Simulation summary

Within DFT (PBE), HfMo$_{5}$CN$_{5}$ (space group No. 156) (-0.75% biaxial strain in the (0001) plane) is found to have an out-of-plane strain normal to (0001) of 0.392 %.
Ge$_{2}$Ga$_{2}$Te$_{5}$ (space group No. 164) (+1.5% biaxial strain in the (0001) plane) was studied in rev-vdW-DF2, where its out-of-plane strain normal to (0001) equals -1.889 %.
Within DFT (PBEsol), Li$_{2}$AgHF$_{2}$ (space group No. 164) (-3% biaxial strain in the (0001) plane) is found to have an out-of-plane strain normal to (0001) of 1.456 %.
LuLaRu6Si4 (space group P6/mmm) (-1% biaxial strain in the (0001) plane) was studied in r2SCAN meta-GGA, where its out-of-plane strain normal to (0001) equals 0.878 %.